Calculated properties

SnSiCo6Ge4 in P6/mmm; DFT (r2SCAN) (remark: doubtful: the cell and its end members may not have kept one structure); E_mix (ref. SnCo3Ge2 and SiCo3Ge2, both P6/mmm): 23.43 meV/atom